First-principles data

[r2SCAN+rVV10] tetragonal BiGaSc6 (space group P4/mmm, #123): calculated density = 5.09 g/cm³, decomposition energy (negative if stable) = 68 meV atom⁻¹, cohesive energy of the solid = 4.25 eV per atom, DOS at the Fermi level = 0.66 per eV per atom
[r2SCAN meta-GGA] monoclinic Ta6C5 (space group C2/m, #12): calculated density = 14.45 g/cm³, decomposition energy (negative if stable) = -11 meV atom⁻¹, cohesive energy of the solid = 8.52 eV per atom, DOS at the Fermi level = 0.30 per eV per atom
[r2SCAN meta-GGA] Pu2C3-type Y2C3: calculated density = 5.07 g/cm³, decomposition energy (negative if stable) = 70 meV atom⁻¹, cohesive energy of the solid = 6.61 eV per atom, DOS at the Fermi level = 0.24 per eV per atom [observed: density 5.09 g/cm³ (Pu2C3 type, X-ray density; prepared at 70 kbar, 1300 C, X-ray diffraction)]
[r2SCAN meta-GGA] Ti5WOsB6 (space group C2/m): calculated density = 8.17 g/cm³, decomposition energy (negative if stable) = 31 meV atom⁻¹, cohesive energy of the solid = 6.79 eV per atom, DOS at the Fermi level = 0.32 per eV per atom
[r2SCAN meta-GGA] trigonal Ti3Al28O45 (space group P321, #150): calculated density = 4.11 g/cm³, cohesive energy of the solid = 6.44 eV per atom
[DFT-LDA] orthorhombic Be2OsNi2Pa (space group Cmmm, #65): calculated density = 12.60 g/cm³, decomposition energy (negative if stable) = 24 meV atom⁻¹, DOS at the Fermi level = 0.51 per eV per atom
[r2SCAN+rVV10] trigonal Ta6C2N (space group P-31m, #162): calculated density = 15.36 g/cm³, decomposition energy (negative if stable) = 12 meV atom⁻¹, cohesive energy of the solid = 8.64 eV per atom, DOS at the Fermi level = 0.28 per eV per atom
[r2SCAN meta-GGA] orthorhombic Ga3Mo4Lu2C3 (space group Cmcm, #63): calculated density = 9.39 g/cm³, decomposition energy (negative if stable) = -61 meV atom⁻¹, cohesive energy of the solid = 5.66 eV per atom, DOS at the Fermi level = 0.40 per eV per atom
[r2SCAN meta-GGA] beta-Pt2Si: calculated density = 15.90 g/cm³, decomposition energy (negative if stable) = 122 meV atom⁻¹, cohesive energy of the solid = 5.99 eV per atom, DOS at the Fermi level = 0.18 per eV per atom [observed: density 16.271 g/cm³ (β, Fe2P type, X-ray density)]
[r2SCAN+rVV10] Mg3Al2SnTe8 (space group P-4): calculated density = 4.52 g/cm³, decomposition energy (negative if stable) = 44 meV atom⁻¹, cohesive energy of the solid = 3.24 eV per atom
[r2SCAN meta-GGA] NaCl-type HfC: calculated density = 12.66 g/cm³, decomposition energy (negative if stable) = -79 meV atom⁻¹, cohesive energy of the solid = 8.07 eV per atom, DOS at the Fermi level = 0.12 per eV per atom [observed: density 12.3 g/cm³ (cubic, 293 K), cohesive energy 1510 kJ/mol (B1)]
[r2SCAN meta-GGA] ErSi (space group Cmcm): calculated density = 7.79 g/cm³, decomposition energy (negative if stable) = -69 meV atom⁻¹, DOS at the Fermi level = 0.45 per eV per atom [observed: density 7.852 g/cm³ (TlI type, X-ray)]
[r2SCAN+rVV10] monoclinic Ta4CN (space group C2/m, #12): calculated density = 15.39 g/cm³, decomposition energy (negative if stable) = 47 meV atom⁻¹, cohesive energy of the solid = 8.51 eV per atom, DOS at the Fermi level = 0.38 per eV per atom
[r2SCAN meta-GGA] trigonal AlCuBaSi2S7 (space group P3_1, #144): calculated density = 3.18 g/cm³, cohesive energy of the solid = 4.43 eV per atom
[r2SCAN meta-GGA] cubic W2Ti4O (space group Fd-3m, #227): calculated density = 9.40 g/cm³, decomposition energy (negative if stable) = 215 meV atom⁻¹, cohesive energy of the solid = 6.05 eV per atom, DOS at the Fermi level = 0.80 per eV per atom
[r2SCAN meta-GGA] tetragonal AlZnMgNaS4 (space group I-4, #82): calculated density = 2.53 g/cm³, cohesive energy of the solid = 3.77 eV per atom
[r2SCAN meta-GGA] hexagonal NaSi2N3 (space group P6_1, #169): calculated density = 3.24 g/cm³, decomposition energy (negative if stable) = 128 meV atom⁻¹, cohesive energy of the solid = 5.22 eV per atom
[r2SCAN meta-GGA] Ti2Ge (space group I4/mcm): calculated density = 5.77 g/cm³, decomposition energy (negative if stable) = 60 meV atom⁻¹, cohesive energy of the solid = 5.03 eV per atom, DOS at the Fermi level = 0.43 per eV per atom
[r2SCAN meta-GGA] MoNiP (space group P-62m): calculated density = 8.47 g/cm³, decomposition energy (negative if stable) = -43 meV atom⁻¹, cohesive energy of the solid = 5.14 eV per atom, DOS at the Fermi level = 0.79 per eV per atom [observed: density 8.26 g/cm³ (ordered Fe2P (C22) type, measured density)]
[GGA-PBEsol] cubic ZnNiAs (space group F-43m, #216): calculated density = 7.54 g/cm³, decomposition energy (negative if stable) = 17 meV atom⁻¹, DOS at the Fermi level = 0.38 per eV per atom
[r2SCAN meta-GGA] trigonal V5Ta9Ti4Ge6C12 (space group P3m1, #156): calculated density = 9.93 g/cm³, decomposition energy (negative if stable) = 23 meV atom⁻¹, cohesive energy of the solid = 7.01 eV per atom, DOS at the Fermi level = 0.46 per eV per atom
[r2SCAN meta-GGA] monoclinic Hf2ScBiO8 (space group P2, #3): calculated density = 8.24 g/cm³
[r2SCAN meta-GGA] ideal beta-cristobalite SiO2: calculated density = 1.97 g/cm³, decomposition energy (negative if stable) = 25 meV atom⁻¹, cohesive energy of the solid = 6.45 eV per atom [observed: density 2.2 g/cm³ (β-cristobalite (high), high-temperature phase); SiO2 (phase not stated): cohesive energy 433 kcal/mol]
[r2SCAN meta-GGA] trigonal Nb2LuRb2CsO8 (space group P-3m1, #164): calculated density = 4.99 g/cm³, decomposition energy (negative if stable) = -13 meV atom⁻¹, cohesive energy of the solid = 5.85 eV per atom